1. (11-20)-oriented AgAu₂PdCa₄ surface [R-3m, No. 166], 5.0 Å thick: HSE06 mean density of states in a window of roughly ±0.2 eV centred on EF 0.387 states/eV per atom
2. Sn₂NbS₄Se₂ [C2/m, No. 12], 2D sheet, 1 ML: r2SCAN mean density of states in a window of roughly ±0.2 eV centred on EF 0.214 states/eV per atom
3. V₄Se₃S [Pm, No. 6]: PBEsol (remark: doubtful: two programs disagree under PBEsol) 589 nm extinction coefficient 3.098
4. (110)-oriented AlIrTaLi surface [F-43m, No. 216], 15.1 Å thick: EV93 work function Φ 3.34 eV
5. CuPt₃Ca₂ [R-3m, No. 166]: r2SCAN volume 18.0 Å³ per atom
6. CaK₂Br₄, thin film exposing the (100) face, about 12 Å thick, orientation given in the ordered crystal's axes, with iodine in place of the outermost bromine: HISS+SOC conduction band minimum below the vacuum level 1.53 eV
7. MgHfBi [P4/nmm], (100) surface, 8.7 Å film: PBEsol γ_surf 1.15 J/m^2
8. GdLuO3 [Pnma], (001) surface, 5.6 Å film: PBEsol ionization potential 5.43 eV
9. (110)-oriented AlCuPtMn surface [F-43m, No. 216], 8.5 Å thick: r2SCAN magnetization M 1.08 μB/atom
10. NiFe₁₅ [Pm-3m, No. 221], neutral iron-site vacancy (VFe) (site 1 of 4), 32-atom simulation cell, Ni-rich chemical potentials: PBEsol defect formation enthalpy ΔHf 2.01 eV
11. Cu₄MnSc₅ [P4/mmm, No. 123]: r2SCAN mean density of states in a window of roughly ±0.2 eV centred on EF 0.813 states/eV per atom, DOS spin polarization near EF -17.49 %, largest single-site spin moment (m_max) 3.755 Bohr magnetons
12. Pd13Ni2 [P-1], neutral Pd vacancy (site 4 of 7), 30-atom cell: vdW-DF mean density of states in a window of roughly ±0.4 eV centred on EF 1.569 states/eV per atom, DOS spin polarization near EF -32.57 %, net spin magnetisation per cell 11.5 Bohr magnetons, largest single-site spin moment (m_max) 0.992 Bohr magnetons